At the r2SCAN+D4 level, a neutral Cd monovacancy (site 4 of 6) in Cd6ZnS4Se3 (space group R3m) (42-atom cell) (remark: doubtful: the moment doesn't fit the electron count, so bands are partly filled on this k-mesh) shows a total spin magnetic moment of the cell of 1.194 μB and a maximum spin magnetic moment on a single atom of 0.202 μB.
At the GGA-PBEsol level, Fe incorporated on the Zn sublattice in wurtzite zinc telluride (space group P63mc) (25% Fe) (remark: doubtful: the moment doesn't fit the electron count, so bands are partly filled on this k-mesh) shows a total spin magnetic moment of the cell of 3.555 μB and a maximum spin magnetic moment on a single atom of 3.058 μB.